Calculated properties

monoclinic SrCd4O5 (C2/m), same cell size and shape as SrCa4O5 / BEEF-vdW / theoretical band-gap energy: 0.46 eV
tetragonal ZnIn2Se4 (P-42m) / hybrid DFT (HSE06) / theoretical band-gap energy: 1.85 eV [measured: ZnIn2Se4 (phase not stated): band gap = 1.82 eV (single crystal, photoelectric measurements)]
orthorhombic TiPd3Au2 (Cmmm) / DFT (r2SCAN) / theoretical band-gap energy: 0.00 eV
monoclinic NaLiScSbS4 (P2/m) / hybrid DFT (HSE06) / theoretical band-gap energy: 2.11 eV
Ba2InO4 (I4/mmm) / DFT-LDA / theoretical band-gap energy: 0.00 eV
monoclinic SbS2 (C2/m) / HSE06+D3 / theoretical band-gap energy: 1.47 eV
trigonal Ba3SSe2 (P-3m1), ε_biax = +1% in the (11-20) plane / hybrid DFT (HSE06) / theoretical band-gap energy: 2.88 eV
Sc3InO (Pm-3m) / WC / theoretical band-gap energy: 0.00 eV
Pt3Ag5 (Cmmm) / DFT-LDA / theoretical band-gap energy: 0.00 eV
orthorhombic W4Ir2PtAg (Pmm2), ε_biax = +1% in the (001) plane / DFT-LDA / theoretical band-gap energy: 0.00 eV
L10 CoPt (P4/mmm) / SCAN+rVV10 / theoretical band-gap energy: 0.00 eV [measured: CoPt (phase not stated): band gap = 0 eV (metallic, no gap)]
TaRuCo2 (I4/mmm), +0.8% biaxial strain in the (001) plane / DFT (PBEsol) / theoretical band-gap energy: 0.00 eV
tetragonal UIrGa5 (P4/mmm), under uniaxial strain of +1% in the [100] direction / r2SCAN+SOC / theoretical band-gap energy: 0.00 eV
RbPbCl3 (I4/mcm) / HISS / theoretical band-gap energy: 3.46 eV
NbWS2Se2 (Pm) / TASK / theoretical band-gap energy: 0.00 eV
tetragonal Ni2SSe (I-4m2) / hybrid DFT (HSE06) (remark: doubtful) / theoretical band-gap energy: 0.83 eV
ZnAl2O4 (Cmcm) / GW (G0W0@r2SCAN) / theoretical band-gap energy: 6.14 eV
cubic MgIrNiGa (F-43m) / HSEsol / theoretical band-gap energy: 0.00 eV
In2TiSe3 (P21/m) / hybrid DFT (HSE06) / theoretical band-gap energy: 0.00 eV
tetragonal YLuAl2O6 (P4/mmm), same cell size and shape as LaLuAl2O6 / DFT (r2SCAN) / theoretical band-gap energy: 3.41 eV
YI3, nanosheet / HISS / theoretical band-gap energy: 3.23 eV
trigonal Hf3WSi2C6 (P3m1) / DFT (PBEsol) / theoretical band-gap energy: 0.00 eV
tetragonal La2Ir4GaGe3 (P-4m2) / DFT (r2SCAN) / theoretical band-gap energy: 0.00 eV
tetragonal Cu2AgInTiSe4 (P-42m) / hybrid DFT (HSE06) / theoretical band-gap energy: 2.00 eV
trigonal Si3GeSn2 (P3m1), under biaxial strain of -3% in the (0001) plane, other dimensions fixed / DFT (PBEsol) / theoretical band-gap energy: 0.00 eV
trigonal MgHfN2 (P3m1), under biaxial strain of -1.5% in the (11-20) plane, other dimensions fixed / hybrid DFT (HSE06) / theoretical band-gap energy: 3.48 eV
In2TeSe (P63mc) / HSE06+D3 / theoretical band-gap energy: 0.94 eV
YGaSnSi (P4/mmm), on the lattice of YGaSiGe / DFT (PBEsol) / theoretical band-gap energy: 0.00 eV
tetragonal Pb3Cd2S5 (I4/mmm), ε_biax = +0.75% in the (100) plane / hybrid DFT (HSE06) / theoretical band-gap energy: 1.12 eV
Ag6AsPO8 (R3), -3% biaxial strain in the (10-10) plane / evGW0@r2SCAN (remark: doubtful: the cells may differ in a second way, such as a distortion that only some of them made, so their differences needn't come from the stated change) / theoretical band-gap energy: 1.74 eV
monoclinic SrPb5Te6 (C2/m) / MS1 / theoretical band-gap energy: 1.12 eV
monoclinic MoWCoNi2Si4 (C2) / hybrid DFT (HSE06) / theoretical band-gap energy: 0.00 eV